First-principles data

PBEsol on HSE06 geometries gives a Si dangling bond (backed by two Si and one O) with added F (charge 0; 0.2 Å into the Si from the interface; nearest its centre are F at 0.8 Å, Si at 0.8 Å and O at 2.0 Å) in a stack of SiO2/Si(001) (model 3) (remark: atoms' shifts narrowly missed their lab check; one small model of the interface) a defect-induced O 1s core-level binding energy shift (initial-state approximation, single atom at 3.3 Å from the defect centre, lower-valued of 2 groups there) of -0.15 eV, a defect-induced chemical shift of the oxygen 1s binding energy (initial state, one atom, higher-valued of 2 environments at 3.3 Å from the defect centre) of -0.05 eV, an initial-state O 1s binding energy shift due to the defect, for a single atom 3.5 Å from the defect centre of 0.03 eV, a defect-induced Si 2p core-level binding energy shift (initial-state approximation, single atom at 3.6 Å from the defect centre, lower-valued of 2 groups there) of -0.09 eV, a defect-induced chemical shift of the silicon 2p binding energy (initial state, one atom, higher-valued of 2 environments at 3.6 Å from the defect centre) of 0.00 eV and an initial-state O 1s binding energy shift due to the defect, for a single atom 3.8 Å from the defect centre of -0.07 eV.
harmonic transition-state theory on rev-vdW-DF2 gives CHC(a) → CH(a) + C(a), CoSi2(111), Si termination (remark: this method missed its lab check on barriers; the surface itself rearranges) a lg(k_rev/s⁻¹) at 300 °C, site-normalised, unit coverages of 9.9.